Calculated properties

With SevenNet-l3i5 (machine-learned potential), we obtain for iron on the copper site (Fe_Cu) (12-fold site) in dicopper antimonide (No. 129) (1 out of 16) a substitution energy E_sub of 0.5 eV.
With PBEsol+D3(BJ), we obtain for cadmium on the lithium site (Cd_Li) (9-fold site) in α-lithium antimonide (1 out of 18) a substitution energy E_sub of 1.2 eV.
Calculations on hydrogen on the carbon site (H_C) in Na₅C₃N₆ (No. 229) (1 out of 6) with WC yield a substitution energy E_sub of 6.1 eV.
With PW91, we obtain for sulfur on the nitrogen site (S_N) (site 2 of 2) in Ti₄CN₃ (No. 123) (1 out of 12) (remark: doubtful: it includes the strain energy of another functional's geometry) a substitution energy E_sub of 2.4 eV.
Calculations on nitrogen on the oxygen site (N_O) (next to 1 Mg and 3 Mo) in Mg₂Mo₃O₈ (No. 186) (1 out of 16) with DFT-PBEsol (remark: doubtful: the cell's symmetry or starting geometry may have kept it from a lower structure) yield a substitution energy E_sub of 3.4 eV.
With DFT (r2SCAN), we obtain for aluminum on the silicon site (Al_Si) in HfSiC₂ (No. 160) (1 out of 7) a substitution energy E_sub of 0.7 eV.
With r²SCAN+rVV10, we obtain for indium on the aluminum site (In_Al) in aluminum nitride (1 out of 18) (remark: doubtful: it includes the strain energy of another functional's geometry) a substitution energy E_sub of 3.7 eV.
With DFT (r2SCAN), we obtain for selenium on the arsenic site (Se_As) (site 2 of 2) in Ga₅As₄Bi (No. 8) (1 out of 12) (remark: doubtful: it includes the strain energy of another functional's geometry) a substitution energy E_sub of 0.4 eV.
With PET-OMAD-S+D3(BJ) (machine-learned potential), we obtain for indium on the aluminum site (In_Al) in zincblende aluminium phosphide (No. 216) (1 out of 16) a substitution energy E_sub of 0.8 eV.
With DFT-PBE, we obtain for strontium on the potassium site (Sr_K) (16-fold site) in K₃LiGe₄ (No. 62) (1 out of 12) (remark: doubtful: it includes the strain energy of another functional's geometry) a substitution energy E_sub of 0.2 eV.
Calculations on sulfur on the phosphorus site (S_P) (next to 3 Ta and 3 W) in TaWMoP₃ (No. 156) (1 out of 12) with DFT-PBEsol (remark: doubtful: it includes the strain energy of another functional's geometry) yield a substitution energy E_sub of 0.5 eV.
With revPBE+D3(BJ), we obtain for chlorine on the oxygen site (Cl_O) (site 4 of 6) in Mg₃GaAlO₆ (No. 160) (1 out of 24) (remark: doubtful: it includes the strain energy of another functional's geometry) a substitution energy E_sub of 7.0 eV.
With revPBE, we obtain for Ag substituting for Co (16-fold site) in Co (Fd-3m) (1 in 24) (remark: doubtful: it includes the strain energy of another functional's geometry) a substitution energy E_sub of 0.9 eV.
Calculations on Cl substituting for Se in Se (P3121) (under -2.25% of biaxial strain in the (0001) plane, 1 in 27) with DFT (r2SCAN) yield a substitution energy E_sub of 0.4 eV.
Calculations on In substituting for Cd (site 2 of 4) in Cd4Se3Te (P3m1) (1 in 16) with DFT (r2SCAN) yield a substitution energy E_sub of 0.9 eV.
Calculations on gallium on the tin site (Ga_Sn) (site 1 of 2) in Sn₂Si₃Ge₅ (No. 8) (1 out of 6) with rVV10 (remark: doubtful: it includes the strain energy of another functional's geometry) yield a substitution energy E_sub of -0.3 eV.
Calculations on nickel on the silicon site (Ni_Si) in tantalum disilicide (No. 151) (1 out of 18) with DFT-PBEsol yield a substitution energy E_sub of 0.8 eV.
With r²SCAN+D3(BJ)-ATM, we obtain for tellurium on the selenium site (Te_Se) (site 2 of 3) in Ge₅S₇Se₃ (No. 156) (1 out of 12) (remark: doubtful: it includes the strain energy of another functional's geometry) a substitution energy E_sub of 0.6 eV.
Calculations on tungsten on the tantalum site (W_Ta) in TaNb₃N₄ (No. 187) (1 out of 4) with LAK (remark: doubtful: it includes the strain energy of another functional's geometry) yield a substitution energy E_sub of 1.7 eV.
With DFT-PBE, we obtain for nitrogen on the boron site (N_B) in AlB2-type yttrium diboride (-1% biaxial strain in the (0001) plane, 1/16 doping) a substitution energy E_sub of 0.2 eV.
With DFT-PBE, we obtain for zinc on the cobalt site (Zn_Co) in P2-sodium cobalt oxide (1 out of 8) (remark: doubtful) a substitution energy E_sub of 0.2 eV.
Calculations on lanthanum on the magnesium site (La_Mg) (site 2 of 3) in Mg₃Zn₅O₈ (No. 6) (1 out of 6) with DFT-PBEsol yield a substitution energy E_sub of -0.1 eV.
Calculations on oxygen on the boron site (O_B) in α-molybdenum diboride (1 out of 16) with optB88-vdW (remark: doubtful: it includes the strain energy of another functional's geometry) yield a substitution energy E_sub of 0.9 eV.
With DFT-PBE, we obtain for cadmium on the aluminum site (Cd_Al) (site 2 of 2) in Al₃In (No. 139) (1 out of 24) (remark: doubtful: it includes the strain energy of another functional's geometry) a substitution energy E_sub of 0.1 eV.